LDA+SOC run on germanium diphosphide (GeP2) (space group Pa-3, cubic), at 16 gigapascals finished: density of states within about 0.4 eV of the Fermi level = 0.194 states/eV per atom
GAM run on RhYH6 (space group R-3m, rhombohedral) finished: hole mass (harmonic mean over directions) = 0.249 m_e
DFT-r2SCAN run on AuIn3As2Te2 (space group P-4m2), at 2 GPa finished: lattice constant a = 4.371 Å, lattice constant c = 12.50 Å, density = 6.580 g/cm³, mean distance to the nearest neighbour = 2.655 Å, shortest distance from In to its first shell of neighbours = 2.631 Å, longest distance from In to its first shell of neighbours = 2.792 Å
DFT-r2SCAN run on ordered GeSe0.75Te0.25 (space group Cmmm, orthorhombic) finished: volume = 23 Å³ per atom
PET-MAD-S 1.6 (machine-learned potential) run on YBaSe2F (space group P4/mmm, tetragonal), (001) biaxial strain, ε = -3% finished: energy relative to the unstrained cell = 24.51 meV/atom, mean in-plane stress, positive in tension = -5.042 GPa
r2SCAN+D4 run on LaSeCl (space group Pnma) finished: volume = 25 Å³ per atom
DFT (LDA) run on Mn4BC (space group I422, tetragonal) finished: lowest optical phonon at the zone centre (negative if imaginary) = -136.7 cm⁻¹
SevenNet-l3i5 (machine-learned potential) run on WMoLa2N6 (space group Pm, monoclinic) (remark: doubtful) finished: formation energy = -1.0 eV per atom
DFT-HSE06 run on CoRhTa (space group P6_3/mmc, hexagonal) finished: formation energy = -0.3 eV per atom
DFT (LDA) run on Sn5RhCa (space group P4/mmm, tetragonal) finished: volume = 23 Å³ per atom
PET-MAD-S 1.6+D3(BJ) (machine-learned potential) run on Hg3Cd4MgS8 (space group P3m1, trigonal) finished: elastic constant C44 = 11.36 GPa, Poisson's ratio (Hill average) = 0.394, longitudinal speed of sound in a polycrystal = 3.761 km/s, transverse speed of sound in a polycrystal = 1.573 km/s, elastic Debye temperature = 181.3 K
DFT-HSE06 run on AlGaZnSeS2Te (space group P1, triclinic) finished: volume = 24 Å³ per atom
HSE03 run on HgCu2SiSTe3 (space group Cm, monoclinic) finished: computed band gap = 0.7 eV
DFT-PBEsol run on VTa2N3 (space group Amm2, orthorhombic) (remark: without LO-TO splitting) finished: highest zone-center phonon = 636 cm⁻¹
DFT-HSE06 run on SnHfCu (space group P6_3mc, hexagonal) (remark: doubtful: it includes the strain energy of another functional's geometry) finished: formation energy = -0.3 eV per atom
DFT-HSE06 run on TaNiIr2 (space group I-4m2) (remark: without LO-TO splitting) finished: highest zone-center phonon = 195 cm⁻¹
PET-MAD-S 1.6+D3(BJ) (machine-learned potential) run on CuKH2 (space group C2/m, monoclinic), uniaxial [001] strain of +3% finished: volume = 15 Å³ per atom
DFT (LDA) run on Al3AsSb2 (space group P3m1, trigonal), (0001) biaxial strain, ε = -0.8% finished: computed smallest direct gap = 0.506 eV
rVV10 run on Zr3SeS5 (space group R3, rhombohedral), (0001) biaxial strain, ε = -0.5% finished: lowest optical phonon at the zone centre (negative if imaginary) = 59.87 cm⁻¹
OFR2 run on Ag2Ti (space group P4/nmm, tetragonal) finished: formation energy = 0.0 eV per atom
vdW-DF-C09 run on tungstenite (tungsten(IV) sulfide) (space group P6_3/mmc, hexagonal), at 3 gigapascals finished: computed band gap = 0.6 eV; vs measured: WS2 (2H, P63/mmc) at ambient pressure: band gap 1.35 eV (single crystal, 300 K, indirect, optical absorption)
DFT-r2SCAN run on epsilon-Ag3Sn (space group Pmmn) finished: longest distance from Ag to its first shell of neighbours = 3.047 Å
DFT-r2SCAN run on ThNa2P2 (space group P-3m1, trigonal), +4.5% [0001] uniaxial strain, lateral dimensions fixed finished: static dielectric constant = 21
MS2 run on Pd2Ta (space group Immm, orthorhombic), (001) biaxial strain, ε = +3.6% (remark: doubtful: the average over energy may be far from the value at the Fermi level itself, and can even change the other way) finished: density of states within about 0.2 eV of the Fermi level = 0.634 states/eV per atom